aqueous-phase Si–Si bond scission by water (aided by H3PO4) in the SiH(SiH3)F-SiH3 cluster model of Si, with 3 extra explicit water molecules and 1 M etchant, via an associative route
functional: ωB97M-V/C-PCM//B3LYP-D4
remark: this method missed its lab check; the change with temperature is unreliable
per-bond log10 TST rate (rate in s⁻¹) for 1 M etchant at T = 80 °C: -6.2
per-bond log10 TST rate (rate in s⁻¹) for 1 M etchant at T = 160 °C: -4.5

lone Sn ad-atom on Ir(100)
functional: transition-state theory on r²SCAN+rVV10
remark: this method missed its lab check on barriers
single-path hopping rate in the most favorable direction at 25 °C: 0.90 s⁻¹
single-path hopping rate in the most favorable direction at 100 °C: 290 s⁻¹
single-path hopping rate in the most favorable direction at 250 °C: 200000 s⁻¹
single-path hopping rate in the most favorable direction at 400 °C: 7.8e+06 s⁻¹

Nb(110) slab, initially bare, with F surface coverage of 3.3 atoms per square nanometre, surface unit cell of 0.92 nm²
functional: r²SCAN+rVV10
mean atoms-in-molecules (AIM) charge by Bader partitioning for added F with Nb coordination number 3: -0.80 e
d_F-Nb (avg.), added F bound to 3 Nb: 2.245 angstrom

bare Ge(100) p(2×2) surface with tilted dimers, Ta atom (in C8H24N4Ta; bonded to 4 N, and to Ge of the surface) of reacted Ta(NMe2)5 (split into C8H24N4Ta (on Ge) and C2H6N (on Ge)), areal coverage of 0.78 per square nanometer
functional: r²SCAN on r²SCAN+rVV10 geometries
remark: other products may be lower; less sure, as electrons probably drifted into a level that the hole pulls down
Bader charge on Ta in the core-hole state, including the charge of the hole: 1.96 e
ΔN_Bader of the adsorbate (core-hole state minus ground state, overestimates charge transfer): 0.50

amorphous In-Ga-O with In:Ga = 1:5, O atom (bonded to 1 In and 2 Ga; 1.74 Å from the defect) at interstitial H (charge -1; as a hydroxyl; nearest metals In at 2.5 Å, Ga at 2.6 Å, Ga at 2.6 Å, In at 3.0 Å and Ga at 3.2 Å)
functional: DFT-r2SCAN
remark: such values missed their lab check; a learned potential made the glass; metals trap two of the electrons, and in HSE06 such forms are almost never as stable as charge +1
oxygen-17 quadrupolar coupling C_Q: 3.85 MHz
quadrupolar asymmetry: 0.34

HfZrO4 (space group Pc), N-Y pair (N_O–Y_Zr), chemically ordered alloy, most stable configuration at every charge state
functional: DFT-r2SCAN
remark: not checked against measurements
donor level (+1/0) above E_v: 1.24 eV
rate of change with pressure of E_T − E_V for the (+1/0) level: -8 meV/GPa
rate of change with pressure of E_C − E_T for the (+1/0) level: 21 meV/GPa

V_Se with an added F in the near-interface region of amorphous Al2O3 on a WSe2 monolayer, located in the single layer of WSe2, 1.6 Å off interface #1
functional: HSE06+D3(BJ)
remark: one site in one model
net spin magnetic moment in charge state -1: 0.00 μB
distance from the F atom to its nearest bonded neighbor, Al, in the -1 charge state: 1.666 angstrom
net atomic charge on the F atom from IAO population analysis, charge state -1: -0.60 e

wurtzite-type GaN with strontium substituted on 8.33% and silicon on 8.33% of the cation sites, cell relaxed to zero stress, single Ga40Sr4Si4N48 SQS, all units switched together via the layered hexagonal phase
functional: DFT-r2SCAN
remark: the same calculation in r2SCAN+rVV10 missed its lab check; real films switch at far lower fields
ideal coercive field from the steepest point of the switching energy profile, forward: 46.2 MV/cm
intrinsic coercive field from the maximum slope of the switching path, backward: 48.7 MV/cm

a-In–Ga–Zn–O with cation ratio In:Ga:Zn = 2:3:1, O atom (bonded to 2 In and 1 Zn at 1.98 to 2.11 Å), pristine structure from quench run 8
functional: HSE06 on r²SCAN geometries
remark: such values missed their lab check; a learned potential made the glass; the sign means little, as η is near 1
oxygen-17 quadrupolar coupling C_Q: 5.34 MHz

C replacing O, plus added H, near the interface of an amorphous HfO2 layer on amorphous InGaZnO4, a-InGaZnO4 side of interface 1, d = 0.9 Å
functional: DFT-r2SCAN
remark: one site in one model; includes a wider rearrangement of the stack; its depth differs with its charge; the passivant doesn't stay bonded at the defect; not checked against measurements
H binding energy relative to interstitial H 5.8 Å into a-InGaZnO4, positive if bound, E_F at the VBM of a-InGaZnO4: -0.59 eV

α-quartz SiO2, C-K pair (C_O–K_i), charge 0, spin 1/2, about C1 symmetry, nucleus: K with 8 O at 2.48 to 3.01 Å, part of the defect, 4.96 Å from the atom with the most spin
functional: r²SCAN on HSE06 geometries
remark: the isotropic part lacks core polarization
isotropic hyperfine constant a_iso of potassium-39: -0.06 MHz
anisotropic ³⁹K hyperfine constant b (A∥ = a + 2b): 0.03 MHz

clean Mo(110) surface, band of the symmetric C-H stretch of CH3 bonded to C (2 modes per cell) at the reacting site after the step Ru(dmbd)(CO)3 → Ru(dmbd)(CO)2* + CO* (dmbd = 2,3-dimethylbutadiene), 1.1 nm² supercell
functional: rev-vdW-DF2
remark: not checked against measurements; the product may have lower forms
surface-normal component of the infrared intensity per cell: 11 km/mol

CH3/NbSi2(10-12) (Si termination, N(CH3)2 precoverage 3.9 nm⁻²), 1.53 nm² surface supercell
functional: rev-vdW-DF2
net QTAIM charge on the adsorbate: -0.70 e
work function shift upon adsorption: -0.11 eV
harmonic ν_max of the adsorbate: 3070 cm^-1

A-La2O3, O-O pair (O_i–O_i), charge -2, on the O site with 6 La at 2.73 Å, atom: O with 6 La at 2.50 to 2.62 Å and 8 O at 2.65 to 3.10 Å, part of the defect
functional: PBEsol ΔSCF on r²SCAN geometries
remark: such values missed their lab check
O 1s core-level binding energy shift relative to the average over O sites in the perfect crystal: -1.11 eV

O-vacancy defect near the SiO2/Si(001) interface, structure 3, a-SiO2 side, 1.8 Å from interface 1, site with 2 Si nearest neighbors
functional: DFT-HSE06
remark: one site in one model; shallow levels aren't counted
q for all E_F within the Si band gap: 0.00 e

Al2O3 on arsenic-terminated (001) In0.5Ga0.5As, added F atom (bonded to 2 Al at 1.80 to 1.88 Å with an angle of 135°; 0.9 Å into the amorphous Al2O3 from the interface) at an O vacancy with added F (charge +1; 0.9 Å into the amorphous Al2O3 from the interface) in a stack
functional: DFT-HSE06
remark: one small model of the interface; the alloy is an ordered stand-in
q_F (IAO, ground state): -0.49 e